Computed values

optB86b-vdW on r²SCAN geometries predicts that interstitial Ga diffusion in titanium disilicide [Cmcm, no. 63] (axes a < c < b) (remark: not checked against measurements) has a diffusion barrier along [100] of 1.09 eV, an in-plane migration barrier, (010) plane of 1.14 eV, a 3D migration barrier of 1.97 eV, a highest saddle-point energy along the Ga diffusion path relative to bulk Ga of 5.33 eV, a relative energy of the true interstitial configuration, referenced to the most stable configuration with the atom on a host site of 0.38 eV and an activation energy for migration as a true interstitial, with no stop on a host atom's site of 1.76 eV.